DFT results

* Fm-3m HfB12(110) on F-43m CdSe(110): r2SCAN+rVV10 with HSE06 band edges (remark: this method failed a lab check: a barrier's change between two metals on one substrate) Schottky barrier height for electrons 0.02 eV, Schottky barrier height for holes 1.37 eV
* PtSn4 on 4H-SiC(0001): r2SCAN with HSE06 band edges (remark: this method failed its lab check) Schottky barrier height for electrons 1.27 eV, Schottky barrier height for holes 1.87 eV
* Zr in place of Ni at the interface of NiSi(100) on Si(111), 1.3×10¹⁴ per cm²: r²SCAN (remark: another sort of site lies lower; an idealized interface; this method failed its lab check) electron Schottky barrier height 0.36 eV, barrier height for hole injection from the contact 0.41 eV
* HoRh (110) on an orthorhombic BaTiO3 (010) substrate: r2SCAN+rVV10 with HSE06 band edges (remark: this method failed a lab check: a barrier's change between two metals on one substrate; 4f levels left out) Schottky barrier height for electrons 0.09 eV, Schottky barrier height for holes 3.42 eV
* Pd (111) on a hexagonal ZnS (0001)A [4H polytype] substrate: r2SCAN+rVV10 with HSE06 band edges (remark: this method failed a lab check: a barrier's change between two metals on one substrate) Schottky barrier height for electrons 1.99 eV, Schottky barrier height for holes 1.46 eV; vs experimental value: Pd on ZnS: Schottky barrier for electrons = 1.87 eV (298 K, vacuum-cleaved surface, photoresponse)
* interface between CrP2 and GaN (10-10): r2SCAN with HSE06 band edges (remark: this method failed its lab check) Schottky barrier height for electrons 1.01 eV, Schottky barrier height for holes 2.14 eV
* interface between PdSi and Ge (111): r2SCAN with HSE06 band edges Schottky barrier height for electrons 0.67 eV, Schottky barrier height for holes -0.02 eV
* Ni (100)/1L antimonene: r2SCAN+rVV10 with HSE06 band edges (remark: this method failed a lab check: a barrier's change between two contacts, against spectra) Schottky barrier height for electrons 0.934 eV, Schottky barrier height for holes 0.535 eV